Relaxed structures from a DFT study of a regular Si-O bond near the interface of SiO2 on the polar faces of 4H-SiC (model 3)

They can include metastable forms and reference structures, such as a clean host or a free molecule. Learned potentials proposed many of the starting structures, and made any amorphous part.

A reaction's end (C91H10O62Si119), relaxed in r2SCAN:
282
Lattice="11.0972 0 0 -0.4268 11.089 0 -0.2774 0.1456 26.3739" pbc="T T T"
C 4.121 4.502 0.596
C 3.272 7.489 0.576
C 0.036 0.057 0.735
C 8.03 0.794 0.659
C 5.027 1.53 0.686
C 1.957 2.188 0.739
C 10.127 3.017 0.715
C 7.132 3.769 0.664
C 1.152 5.225 0.732
C 6.311 6.714 0.747
C 5.507 9.65 0.663
C 9.295 5.971 0.78
C 0.331 8.177 0.778
C 8.508 8.989 0.808
C 2.413 10.414 0.829
Si 3.714 2.756 1.223
Si 9.77 1.268 1.262
Si 6.735 2.032 1.296
Si 0.724 3.502 1.322
Si 8.846 4.246 1.308
Si 5.848 4.986 1.293
Si 2.863 5.744 1.253
Si 8.027 7.209 1.329
Si 5.01 7.946 1.287
Si 4.187 10.889 1.269
Si -0.107 6.46 1.355
Si 2.027 8.662 1.361
Si 10.228 9.45 1.394
Si 7.172 10.189 1.357
Si 1.623 0.548 1.607
C 9.728 1.279 3.188
C 6.725 2.025 3.187
C 3.72 2.764 3.153
C 0.745 3.501 3.217
C 8.852 4.239 3.203
C 5.857 4.983 3.183
C 2.882 5.733 3.166
C -0.099 6.462 3.239
C 8.014 7.22 3.217
C 5.007 7.944 3.185
C 2.037 8.668 3.249
C 7.163 10.166 3.229
C 4.167 10.891 3.186
C 10.175 9.428 3.272
C 1.612 0.546 3.398
Si 6.299 0.301 3.837
Si 8.437 2.512 3.825
Si 5.435 3.259 3.808
Si 2.456 4.004 3.816
Si 10.563 4.739 3.849
Si 7.574 5.478 3.826
Si 4.581 6.218 3.82
Si 6.721 8.435 3.837
Si 3.741 9.171 3.849
Si 3.342 1.05 3.874
Si 0.309 1.796 3.895
Si 1.608 6.946 3.86
Si 9.724 7.698 3.868
Si 0.766 9.888 3.934
Si 8.877 10.655 3.861
C 6.299 0.296 5.731
C 8.435 2.513 5.725
C 5.441 3.257 5.71
C 2.461 4.002 5.722
C 10.57 4.741 5.745
C 7.576 5.477 5.724
C 4.585 6.218 5.719
C 6.72 8.429 5.732
C 3.738 9.174 5.746
C 3.328 1.046 5.761
C 0.319 1.789 5.776
C 1.61 6.952 5.754
C 9.718 7.696 5.76
C 0.76 9.902 5.808
C 8.868 10.649 5.755
Si 6.722 2.023 6.342
Si 8.862 4.244 6.349
Si 5.864 4.985 6.341
Si 1.609 0.554 6.396
Si 9.711 1.286 6.375
Si 3.74 2.775 6.361
Si 0.756 3.515 6.377
Si 2.886 5.722 6.367
Si -0.097 6.466 6.381
Si 8.006 7.201 6.36
Si 5.013 7.937 6.363
Si 2.04 8.67 6.402
Si 10.142 9.416 6.404
Si 7.155 10.15 6.362
Si 4.17 10.895 6.375
C 6.719 2.019 8.226
C 3.732 2.773 8.244
C 8.87 4.248 8.232
C 5.861 4.985 8.229
C 8.012 7.202 8.246
C 1.603 0.554 8.291
C 9.714 1.28 8.252
C 0.76 3.514 8.268
C 2.882 5.724 8.26
C -0.092 6.475 8.273
C 5.009 7.933 8.253
C 2.034 8.674 8.292
C 10.143 9.419 8.296
C 7.155 10.14 8.251
C 4.161 10.891 8.258
Si 7.154 3.753 8.831
Si 10.987 0.057 8.925
Si 8.006 0.782 8.858
Si 5.002 1.537 8.866
Si 2.039 2.283 8.914
Si 10.145 3.004 8.871
Si 4.151 4.489 8.883
Si 1.179 5.239 8.909
Si 9.298 5.979 8.878
Si 6.306 6.712 8.864
Si 3.305 7.438 8.918
Si 0.328 8.196 8.941
Si 8.441 8.915 8.915
Si 5.443 9.657 8.88
Si 2.456 10.402 8.912
C 7.999 0.769 10.731
C 7.158 3.755 10.696
C 6.314 6.714 10.744
C 10.978 0.064 10.836
C 4.991 1.535 10.751
C 2.041 2.288 10.823
C 10.145 2.993 10.751
C 4.143 4.489 10.778
C 1.173 5.242 10.81
C 9.314 5.983 10.765
C 3.296 7.433 10.83
C 8.451 8.905 10.831
C 5.44 9.649 10.765
C 2.451 10.406 10.807
C 0.333 8.21 10.863
Si 6.719 2.022 11.281
Si 8.877 4.247 11.31
Si 5.871 4.985 11.307
Si 1.601 0.559 11.435
Si 9.663 1.293 11.424
Si 0.736 3.516 11.411
Si 8.02 7.159 11.436
Si 5.02 7.919 11.391
Si 7.151 10.138 11.386
Si 4.168 10.891 11.386
Si 3.757 2.779 11.464
Si 2.869 5.703 11.475
Si -0.089 6.479 11.463
Si 2.046 8.698 11.491
Si 10.145 9.438 11.513
C 6.713 2.002 13.092
C 8.902 4.258 13.134
C 5.853 4.99 13.125
C 1.598 0.59 13.318
C 0.706 3.522 13.293
C 5.025 7.885 13.267
C 7.137 10.114 13.262
C 4.188 10.886 13.269
C 9.609 1.303 13.351
C 3.788 2.783 13.447
C 2.864 5.68 13.438
C -0.065 6.491 13.385
C 8.023 7.114 13.366
C 2.077 8.726 13.429
C 10.149 9.464 13.478
Si 6.319 0.337 13.768
Si 0.235 1.799 13.842
Si 6.736 8.357 13.848
Si 3.352 1.023 13.908
Si 8.28 2.657 13.861
Si 5.644 3.303 13.89
Si 10.51 4.764 13.889
Si 7.533 5.269 13.884
Si 4.631 6.143 13.869
Si 2.386 3.918 14.043
Si 1.649 7 14.037
Si 9.712 7.687 14.018
Si 3.851 9.167 13.963
Si 8.774 10.666 14
Si 0.799 9.995 14.068
C 7.16 3.731 15.111
O 6.442 0.558 15.386
O 3.404 0.826 15.525
O 0.088 1.87 15.456
O 10.208 4.831 15.521
O 4.858 5.942 15.482
H 9.699 7.655 15.502
O 6.699 8.261 15.475
O 4.22 9.153 15.597
O 8.453 10.687 15.637
O 2.049 3.639 15.678
O 1.776 7.2 15.675
O 0.996 10.24 15.718
H 7.164 3.725 16.197
Si 1.012 2.649 16.523
Si 5.541 8.755 16.497
Si 7.104 11.111 16.457
Si 2.389 0.162 16.592
H 5.153 1.92 16.999
Si 10.512 4.886 17.107
Si 4.711 6.051 17.08
Si 1.867 6.757 17.23
O 1.704 1.446 17.337
O 6.292 9.96 17.284
O 7.898 1.213 17.467
O 0.003 3.432 17.518
O 0.589 5.878 17.505
O 3.176 5.864 17.491
O 5.198 7.544 17.511
H 4.782 2.021 17.632
O 5.521 4.881 17.821
O 2.724 10.531 17.808
O 9.323 5.496 18.03
O 1.841 7.859 18.414
Si 7.595 1.673 18.966
O 7.046 3.191 19.039
Si 5.737 4.121 19.23
Si 9.638 6.277 19.446
O 10.522 7.655 19.421
Si 2.594 10.54 19.423
O 6.523 0.688 19.698
O 4.472 3.212 19.678
Si 0.925 8.226 19.714
O 8.995 1.6 19.779
O 1.171 9.837 19.837
O 3.845 9.626 19.919
O 8.194 6.694 20.019
O 3.088 0.951 20.052
O 6 5.239 20.364
O 10.433 5.18 20.356
O 5.899 7.894 20.497
Si 3.852 2.188 20.782
Si 6.788 6.58 20.794
Si 4.788 8.941 21.04
O 1.373 7.624 21.161
Si 6.281 0.606 21.312
Si 9.056 1.692 21.385
O 5.03 1.548 21.694
O 2.907 3.033 21.777
O 9.414 3.192 21.821
Si 10.356 4.498 21.819
O 5.583 10.164 21.766
O 10.134 0.663 21.998
O 7.611 1.236 21.989
O 3.831 8.116 22.038
O 2.797 5.69 22.089
Si 2.48 7.27 22.29
O 7.114 6.431 22.377
O 0.688 4.145 22.454
Si 2.29 4.251 22.633
O 9.639 5.569 22.771
O 8.742 9.641 23.248
Si 8.258 6.014 23.431
Si 9.505 11.061 23.437
O 2.023 7.597 23.849
O -0.122 11.019 24.105
O 2.699 4.196 24.216
O 8.68 7.287 24.316
Si 8.063 8.748 24.417
O 9.036 0.836 24.458
O 7.758 4.925 24.487
O 6.456 8.622 24.515
O 5.274 4.127 24.6
O 7.151 2.438 24.653
O 4.085 6.409 24.75
O 3.964 9.116 24.673
O 5.963 11.11 24.655
Si 3.173 7.735 25.04
Si 3.918 4.827 25.104
Si 7.597 0.998 25.18
Si 6.757 3.883 25.186
Si 5.388 9.68 25.181
Si 0.824 0.394 25.553
O 1.364 1.969 25.692
O 8.542 9.451 25.784
O 1.747 10.549 25.777
H 4.756 1.658 25.961
H 9.883 3.185 25.991
H 0.821 5.365 26.006
H 6.052 6.857 26.025
H 9.054 6.131 26.066
H 0.052 8.334 26.054

A reaction's end (C91H10O62Si119), relaxed in r2SCAN:
282
Lattice="11.0972 0 0 -0.4268 11.089 0 -0.2774 0.1456 26.3739" pbc="T T T"
C 4.12 4.498 0.585
C 3.268 7.489 0.577
C 0.035 0.058 0.739
C 8.028 0.792 0.663
C 5.028 1.531 0.689
C 1.956 2.189 0.742
C 10.127 3.017 0.719
C 7.136 3.769 0.666
C 1.151 5.225 0.733
C 6.309 6.713 0.747
C 5.504 9.649 0.666
C 9.295 5.973 0.782
C 0.33 8.179 0.781
C 8.506 8.986 0.811
C 2.413 10.416 0.832
Si 3.714 2.757 1.223
Si 9.769 1.268 1.265
Si 6.736 2.033 1.301
Si 0.724 3.503 1.326
Si 8.848 4.248 1.312
Si 5.848 4.985 1.29
Si 2.864 5.743 1.251
Si 8.026 7.208 1.335
Si 5.008 7.945 1.289
Si 4.187 10.89 1.273
Si -0.106 6.462 1.357
Si 2.027 8.663 1.365
Si 10.226 9.451 1.397
Si 7.17 10.188 1.36
Si 1.623 0.549 1.611
C 9.73 1.283 3.192
C 6.728 2.028 3.191
C 3.724 2.767 3.155
C 0.748 3.505 3.22
C 8.856 4.243 3.207
C 5.86 4.986 3.183
C 2.886 5.736 3.166
C -0.096 6.466 3.241
C 8.017 7.223 3.221
C 5.01 7.948 3.188
C 7.165 10.17 3.232
C 4.17 10.895 3.19
C 2.04 8.673 3.252
C 10.176 9.433 3.274
C 1.615 0.55 3.401
Si 6.302 0.305 3.842
Si 8.441 2.516 3.831
Si 5.438 3.262 3.812
Si 2.461 4.007 3.819
Si 7.578 5.481 3.829
Si 4.586 6.222 3.821
Si 6.725 8.44 3.84
Si 3.345 1.055 3.877
Si 0.312 1.8 3.899
Si 10.567 4.743 3.852
Si 1.612 6.95 3.861
Si 9.727 7.703 3.87
Si 3.744 9.176 3.852
Si 0.768 9.893 3.937
Si 8.879 10.66 3.866
C 6.305 0.304 5.738
C 8.441 2.52 5.732
C 5.448 3.263 5.715
C 2.468 4.008 5.725
C 10.578 4.747 5.748
C 7.583 5.483 5.726
C 4.594 6.226 5.721
C 6.728 8.439 5.735
C 3.744 9.183 5.749
C 3.333 1.053 5.766
C 0.325 1.796 5.781
C 1.617 6.96 5.755
C 9.724 7.705 5.762
C 0.764 9.911 5.81
C 8.872 10.657 5.761
Si 5.872 4.992 6.344
Si 1.615 0.562 6.404
Si 9.718 1.294 6.384
Si 6.729 2.03 6.351
Si 3.747 2.781 6.366
Si 0.764 3.522 6.381
Si 8.87 4.251 6.354
Si 2.894 5.729 6.367
Si -0.09 6.474 6.381
Si 8.013 7.209 6.362
Si 5.022 7.948 6.364
Si 2.045 8.681 6.402
Si 10.147 9.425 6.409
Si 7.16 10.16 6.371
Si 4.176 10.903 6.381
C 6.731 2.028 8.238
C 3.743 2.779 8.25
C 8.881 4.256 8.238
C 5.873 4.995 8.231
C 8.021 7.213 8.246
C 1.612 0.564 8.3
C 9.726 1.293 8.262
C 0.771 3.522 8.272
C 2.894 5.735 8.257
C -0.084 6.485 8.27
C 5.023 7.951 8.252
C 2.041 8.69 8.29
C 10.15 9.432 8.302
C 7.163 10.157 8.264
C 4.168 10.903 8.266
Si 7.166 3.763 8.839
Si 10.996 0.071 8.936
Si 8.023 0.797 8.877
Si 5.014 1.544 8.879
Si 2.05 2.292 8.923
Si 10.158 3.014 8.883
Si 4.164 4.496 8.882
Si 1.189 5.251 8.904
Si 9.306 5.989 8.878
Si 6.315 6.724 8.864
Si 3.319 7.457 8.902
Si 0.336 8.205 8.94
Si 8.446 8.927 8.918
Si 5.45 9.676 8.894
Si 2.465 10.415 8.924
C 7.173 3.766 10.704
C 6.323 6.73 10.742
C 8.027 0.791 10.759
C 5.009 1.543 10.767
C 2.057 2.297 10.836
C 10.166 3.01 10.768
C 4.158 4.496 10.775
C 1.189 5.259 10.798
C 9.322 5.995 10.763
C 3.318 7.463 10.795
C 8.453 8.919 10.83
C 5.446 9.681 10.788
C 2.459 10.42 10.826
C -0.108 0.078 10.851
C 0.341 8.219 10.86
Si 6.736 2.035 11.301
Si 8.891 4.26 11.32
Si 5.884 4.998 11.305
Si 0.76 3.537 11.42
Si 2.894 5.742 11.426
Si 8.028 7.172 11.434
Si 5.033 7.943 11.385
Si 7.164 10.161 11.401
Si 4.165 10.916 11.432
Si 1.609 0.572 11.457
Si 9.695 1.317 11.465
Si 3.776 2.781 11.476
Si -0.081 6.485 11.458
Si 2.061 8.698 11.481
Si 10.146 9.445 11.504
C 6.733 2.014 13.114
C 8.921 4.271 13.143
C 5.869 5.005 13.122
C 1.595 0.589 13.343
C 0.754 3.558 13.301
C 2.905 5.757 13.327
C 5.044 7.92 13.259
C 7.15 10.144 13.277
C 9.664 1.342 13.435
C -0.063 6.491 13.375
C 8.03 7.128 13.361
C 2.089 8.711 13.416
C 4.167 10.921 13.35
C 3.811 2.783 13.461
C 10.143 9.462 13.451
Si 6.324 0.358 13.802
Si 4.649 6.179 13.836
Si 6.752 8.381 13.847
Si 0.311 1.856 13.921
Si 8.299 2.679 13.887
Si 5.661 3.322 13.898
Si 10.535 4.764 13.906
Si 7.548 5.287 13.883
Si 3.3 1.051 14.014
Si 2.474 4.036 13.95
Si 1.648 6.984 14.018
Si 9.719 7.689 14.008
Si 3.853 9.173 13.978
Si 0.792 9.954 14.012
Si 8.796 10.683 14.016
C 7.172 3.76 15.122
O 6.451 0.574 15.421
H 2.407 4.12 15.421
O 0.375 2.058 15.522
O 10.239 4.775 15.536
O 4.829 5.972 15.455
H 9.708 7.663 15.491
O 6.706 8.272 15.472
O 4.216 9.136 15.613
O 3.1 0.922 15.668
O 1.691 7.04 15.673
O 0.963 10.017 15.661
O 8.471 10.68 15.653
H 7.176 3.76 16.207
Si 5.549 8.748 16.503
Si 7.12 11.101 16.473
Si 1.735 11.059 16.638
Si 0.71 2.285 17.082
Si 10.421 4.741 17.142
Si 4.718 6.051 17.057
Si 1.8 6.58 17.227
O 6.3 9.953 17.294
H 2.886 2.762 17.36
O 1.03 0.761 17.534
O 7.94 1.196 17.479
O 2.019 3.153 17.485
O 0.656 5.526 17.55
O 3.201 5.855 17.502
O 5.232 7.526 17.512
O 10.57 3.19 17.634
O 5.529 4.853 17.765
O 2.712 10.473 17.777
O 9.29 5.558 17.977
O 1.7 7.733 18.364
Si 7.623 1.675 18.967
O 7.053 3.187 19.003
Si 5.721 4.089 19.176
Si 9.574 6.253 19.434
Si 2.574 10.487 19.394
O 10.451 7.629 19.451
O 4.47 3.124 19.552
O 6.545 0.685 19.681
Si 0.875 8.155 19.703
O 9.005 1.619 19.807
O 1.172 9.757 19.819
O 3.847 9.602 19.885
O 3.049 0.914 20.002
O 8.125 6.638 20.01
O 10.363 5.126 20.317
O 5.925 5.191 20.339
O 5.852 7.842 20.534
Si 3.832 2.159 20.705
Si 6.73 6.516 20.8
Si 4.764 8.93 21.036
O 1.335 7.559 21.152
Si 6.272 0.598 21.289
Si 9.043 1.692 21.414
O 5.002 1.528 21.636
O 2.914 3.05 21.688
O 5.576 10.155 21.74
Si 10.35 4.493 21.804
O 9.412 3.182 21.876
O 10.116 0.65 22.01
O 7.585 1.239 21.991
O 3.772 8.159 22.04
O 2.828 5.696 22.085
Si 2.454 7.263 22.288
O 0.705 4.162 22.406
O 7.081 6.334 22.375
Si 2.31 4.247 22.589
O 9.652 5.59 22.745
O 8.732 9.629 23.255
Si 8.258 5.981 23.418
Si 9.494 11.048 23.449
O 1.998 7.588 23.85
O -0.131 11.014 24.113
O 2.731 4.162 24.17
O 8.644 7.268 24.298
Si 8.045 8.733 24.416
O 9.023 0.83 24.463
O 7.819 4.876 24.486
O 6.438 8.614 24.513
O 5.303 4.168 24.591
O 7.119 2.42 24.659
O 4.062 6.408 24.742
O 3.948 9.113 24.677
O 5.954 11.098 24.657
Si 3.154 7.733 25.039
Si 3.92 4.822 25.086
Si 7.584 0.988 25.186
Si 6.771 3.879 25.188
Si 5.374 9.673 25.184
Si 0.82 0.395 25.558
O 1.36 1.971 25.694
O 8.535 9.431 25.783
O 1.745 10.553 25.78
H 4.76 1.659 25.964
H 9.883 3.187 25.994
H 0.819 5.365 26.008
H 6.051 6.859 26.026
H 9.052 6.132 26.067
H 0.054 8.337 26.057

A reaction's end (C91H10O62Si119), relaxed in r2SCAN:
282
Lattice="11.0972 0 0 -0.4268 11.089 0 -0.2774 0.1456 26.3739" pbc="T T T"
C 4.122 4.501 0.598
C 3.272 7.489 0.577
C 0.037 0.056 0.737
C 8.031 0.793 0.661
C 5.028 1.529 0.687
C 1.958 2.188 0.741
C 10.128 3.016 0.717
C 7.133 3.768 0.666
C 1.153 5.225 0.733
C 6.311 6.713 0.748
C 5.508 9.649 0.665
C 9.296 5.97 0.782
C 0.331 8.176 0.78
C 8.509 8.988 0.81
C 2.414 10.414 0.83
Si 3.715 2.756 1.224
Si 9.771 1.267 1.263
Si 6.736 2.031 1.298
Si 0.725 3.501 1.324
Si 8.847 4.246 1.31
Si 5.849 4.986 1.294
Si 2.864 5.743 1.255
Si 8.028 7.208 1.331
Si 5.011 7.945 1.289
Si 4.188 10.888 1.271
Si -0.106 6.459 1.356
Si 2.027 8.661 1.363
Si 10.228 9.45 1.395
Si 7.172 10.188 1.358
Si 1.624 0.547 1.609
C 9.728 1.278 3.189
C 6.726 2.024 3.188
C 3.721 2.763 3.154
C 0.745 3.5 3.218
C 8.853 4.239 3.205
C 5.858 4.983 3.184
C 2.883 5.733 3.168
C -0.098 6.461 3.241
C 8.015 7.219 3.218
C 5.008 7.943 3.187
C 7.164 10.165 3.231
C 4.168 10.89 3.188
C 2.038 8.667 3.25
C 10.176 9.427 3.273
C 1.613 0.545 3.399
Si 6.3 0.3 3.838
Si 8.438 2.511 3.826
Si 5.436 3.258 3.809
Si 2.457 4.003 3.817
Si 7.575 5.477 3.827
Si 4.582 6.217 3.821
Si 6.722 8.434 3.838
Si 3.343 1.05 3.875
Si 0.31 1.795 3.896
Si 10.564 4.738 3.85
Si 1.609 6.946 3.862
Si 9.725 7.698 3.869
Si 3.742 9.17 3.851
Si 0.766 9.887 3.935
Si 8.878 10.654 3.863
C 6.3 0.295 5.733
C 8.436 2.512 5.727
C 5.442 3.257 5.711
C 2.461 4.001 5.724
C 10.571 4.74 5.746
C 7.577 5.476 5.725
C 4.586 6.217 5.72
C 6.721 8.428 5.733
C 3.739 9.174 5.747
C 3.329 1.046 5.763
C 0.32 1.788 5.777
C 1.611 6.951 5.756
C 9.719 7.695 5.761
C 0.76 9.901 5.809
C 8.868 10.648 5.756
Si 6.723 2.023 6.343
Si 5.865 4.984 6.342
Si 1.61 0.553 6.397
Si 9.712 1.285 6.377
Si 3.741 2.774 6.362
Si 0.757 3.514 6.378
Si 8.863 4.243 6.35
Si 2.887 5.721 6.368
Si -0.096 6.465 6.382
Si 8.007 7.2 6.361
Si 5.014 7.936 6.364
Si 2.041 8.669 6.403
Si 10.143 9.415 6.405
Si 7.156 10.149 6.363
Si 4.171 10.894 6.376
C 6.72 2.018 8.226
C 3.733 2.772 8.245
C 8.871 4.247 8.233
C 5.862 4.984 8.23
C 8.013 7.202 8.246
C 1.604 0.553 8.292
C 9.715 1.28 8.253
C 0.761 3.513 8.268
C 2.882 5.723 8.261
C -0.091 6.474 8.274
C 5.01 7.932 8.254
C 2.035 8.674 8.293
C 10.144 9.418 8.297
C 7.156 10.139 8.252
C 4.162 10.891 8.259
Si 7.155 3.752 8.832
Si 10.988 0.057 8.926
Si 8.007 0.781 8.858
Si 5.003 1.536 8.867
Si 2.04 2.282 8.914
Si 10.146 3.003 8.872
Si 4.152 4.488 8.884
Si 1.18 5.238 8.91
Si 9.298 5.978 8.878
Si 6.307 6.711 8.865
Si 3.306 7.437 8.919
Si 0.329 8.195 8.942
Si 8.442 8.914 8.916
Si 5.444 9.656 8.88
Si 2.457 10.401 8.913
C 8 0.769 10.732
C 7.159 3.754 10.697
C 6.315 6.714 10.745
C 10.979 0.064 10.837
C 4.992 1.534 10.752
C 2.042 2.288 10.824
C 10.146 2.992 10.752
C 4.144 4.489 10.779
C 1.174 5.242 10.811
C 9.315 5.982 10.765
C 3.297 7.433 10.831
C 8.452 8.904 10.831
C 5.441 9.648 10.766
C 2.452 10.405 10.807
C 0.334 8.209 10.864
Si 6.719 2.021 11.282
Si 8.877 4.246 11.311
Si 5.872 4.985 11.308
Si 1.602 0.558 11.436
Si 9.664 1.292 11.425
Si 0.737 3.516 11.412
Si 8.021 7.158 11.437
Si 5.021 7.918 11.392
Si 7.152 10.137 11.387
Si 4.169 10.89 11.387
Si 3.758 2.779 11.465
Si 2.87 5.702 11.475
Si -0.089 6.478 11.464
Si 2.047 8.697 11.492
Si 10.146 9.437 11.514
C 6.714 2.001 13.092
C 8.903 4.257 13.134
C 5.854 4.989 13.125
C 1.599 0.589 13.318
C 0.707 3.521 13.293
C 5.026 7.885 13.267
C 7.138 10.113 13.262
C 4.189 10.886 13.27
C 9.61 1.302 13.352
C 3.789 2.782 13.447
C 2.864 5.68 13.438
C -0.064 6.49 13.386
C 8.024 7.113 13.366
C 2.078 8.726 13.429
C 10.15 9.463 13.479
Si 6.321 0.336 13.769
Si 0.236 1.798 13.843
Si 6.737 8.356 13.848
Si 3.353 1.023 13.908
Si 8.281 2.656 13.861
Si 5.644 3.303 13.89
Si 10.511 4.763 13.89
Si 7.534 5.268 13.885
Si 4.632 6.142 13.869
Si 2.387 3.917 14.043
Si 1.65 7 14.038
Si 9.713 7.686 14.019
Si 3.852 9.166 13.964
Si 8.775 10.665 14.001
Si 0.8 9.995 14.069
C 7.161 3.73 15.112
O 6.444 0.558 15.387
O 3.405 0.825 15.526
O 0.089 1.869 15.457
O 10.208 4.83 15.522
O 4.858 5.94 15.482
H 9.7 7.654 15.502
O 6.699 8.26 15.475
O 4.221 9.152 15.597
O 8.454 10.686 15.637
O 2.05 3.639 15.678
O 1.777 7.201 15.675
O 0.997 10.239 15.718
H 7.163 3.724 16.198
Si 1.013 2.649 16.524
Si 5.542 8.754 16.497
Si 7.106 11.11 16.457
Si 2.39 0.161 16.593
H 5.157 1.907 17.004
Si 10.513 4.885 17.107
Si 4.711 6.05 17.08
Si 1.868 6.757 17.23
O 1.705 1.446 17.338
O 6.293 9.959 17.284
O 7.901 1.211 17.468
O 0.005 3.432 17.518
O 0.588 5.879 17.503
O 3.176 5.863 17.49
O 5.198 7.543 17.511
H 4.782 2.017 17.634
O 5.521 4.879 17.821
O 2.725 10.53 17.808
O 9.323 5.494 18.031
O 1.842 7.857 18.415
Si 7.597 1.672 18.966
O 7.047 3.19 19.037
Si 5.738 4.12 19.23
Si 9.639 6.275 19.447
O 10.523 7.653 19.422
Si 2.595 10.539 19.423
O 6.525 0.688 19.699
O 4.474 3.209 19.677
Si 0.925 8.224 19.715
O 8.996 1.601 19.781
O 1.172 9.836 19.838
O 3.846 9.624 19.92
O 8.195 6.692 20.02
O 3.088 0.95 20.053
O 6 5.236 20.364
O 10.433 5.178 20.357
O 5.899 7.892 20.5
Si 3.853 2.187 20.782
Si 6.789 6.577 20.795
Si 4.789 8.94 21.041
O 1.374 7.622 21.163
Si 6.283 0.605 21.313
Si 9.057 1.691 21.387
O 5.031 1.546 21.695
O 2.91 3.034 21.777
O 9.416 3.191 21.825
Si 10.357 4.498 21.821
O 5.585 10.163 21.767
O 10.135 0.662 22
O 7.612 1.236 21.99
O 3.831 8.117 22.041
O 2.799 5.69 22.091
Si 2.481 7.27 22.292
O 7.115 6.426 22.379
O 0.69 4.145 22.455
Si 2.292 4.251 22.634
O 9.641 5.569 22.774
O 8.742 9.64 23.25
Si 8.259 6.012 23.433
Si 9.506 11.06 23.439
O 2.023 7.596 23.851
O -0.122 11.018 24.107
O 2.701 4.195 24.216
O 8.681 7.286 24.317
Si 8.064 8.747 24.418
O 9.037 0.836 24.46
O 7.762 4.923 24.489
O 6.457 8.621 24.517
O 5.277 4.129 24.601
O 7.15 2.437 24.655
O 3.965 9.115 24.675
O 5.964 11.109 24.656
O 4.085 6.409 24.751
Si 3.173 7.735 25.042
Si 3.919 4.827 25.106
Si 7.597 0.997 25.182
Si 6.758 3.882 25.188
Si 5.389 9.679 25.183
Si 0.825 0.393 25.555
O 1.365 1.968 25.694
O 8.543 9.45 25.785
O 1.748 10.549 25.779
H 4.757 1.658 25.962
H 9.884 3.185 25.992
H 0.822 5.364 26.008
H 6.053 6.856 26.027
H 9.055 6.13 26.067
H 0.053 8.333 26.056
